Simulation summary

PBEsol gives TaRh2Zn [I4/mmm] (remark: without LO-TO splitting) a highest phonon wavenumber at q = 0 (without LO–TO splitting) of 218 cm-1.
SevenNet-l3i5+D3(BJ) (machine-learned potential) predicts that YHOSe [No. 11] (remark: without LO-TO splitting) has a highest phonon wavenumber at q = 0 (without LO–TO splitting) of 3574 cm-1.
PBEsol gives Sc5ZrRu6 [No. 71] (remark: without LO-TO splitting) a highest phonon wavenumber at q = 0 (without LO–TO splitting) of 286 cm-1.
EAM (force field) predicts that Ti4Fe5Al [No. 123] (remark: without LO-TO splitting) has a highest phonon wavenumber at q = 0 (without LO–TO splitting) of 270 cm-1.
PBEsol predicts that ordered Cs0.2Rb0.8Br [No. 71] (remark: without LO-TO splitting) has a highest phonon wavenumber at q = 0 (without LO–TO splitting) of 104 cm-1.
PET-MAD-S 1.6 (machine-learned potential) gives KPbF2Br [No. 63] (remark: without LO-TO splitting) a highest phonon wavenumber at q = 0 (without LO–TO splitting) of 333 cm-1.
PBEsol predicts that Nb4Sn3 [No. 139] (remark: without LO-TO splitting) has a highest phonon wavenumber at q = 0 (without LO–TO splitting) of 222 cm-1.
SevenNet-l3i5 (machine-learned potential) predicts that Sc2Ni6Si [No. 12] (remark: without LO-TO splitting) has a highest phonon wavenumber at q = 0 (without LO–TO splitting) of 458 cm-1.